Formula  Symmetry  Theory  ΔH_f [eV atom⁻¹]
MoIr3Al4  Im-3m  GGA-PBE  -0.66
CsAuTe  Cmcm  r²SCAN  -0.81
CdNa2Cl4  Pbam  r²SCAN  -1.79
spinel FeCo2S4  -  GGA-PBE  -0.43